Computed values

1. CsRbAu2F8 (Imm2): BEEF-vdW (remark: doubtful) electron effective mass 3.66 electron masses